Q: What does DFT-r2SCAN give for indium gallium telluride (InGaTe2) (P4/mmm, No. 123)?
A: The formation energy is -0.29 eV/atom.

Task: estimate the MACE-MPA-0+D3(BJ) (machine-learned potential) result for Mo4 S7 Se1 (Cm, No. 8).
Answer: formation energy -0.95 eV/atom

Task: estimate the DFT-PBEsol result for scandium aluminum nitride (ScAlN2) (C2/m, No. 12) (remark: doubtful: it includes the strain energy of another functional's geometry).
Answer: formation energy -1.62 eV/atom

Task: estimate the revPBE+D3(BJ) result for Al3 As3 In2 P2 (Imm2, No. 44).
Answer: formation energy -0.30 eV/atom

Task: estimate the DFT-r2SCAN result for W2SSe2Te (P3m1) (P3m1 order with 10% unlike pairs) (remark: doubtful: it includes the strain energy of another functional's geometry).
Answer: formation energy -0.50 eV/atom

Task: estimate the DFT-PBE result for Ge1 Pt4 Si1 (C2/m, No. 12).
Answer: formation energy -0.52 eV/atom

Q: What does DFT (LDA) give for tungsten molybdenum oxide (WMoO6) (Amm2, No. 38) (remark: doubtful: it includes the strain energy of another functional's geometry)?
A: The formation energy is -2.27 eV/atom.

Task: estimate the SevenNet-l3i5 (machine-learned potential) result for Mg2ZrTiO6 (I4mm).
Answer: formation energy -2.73 eV/atom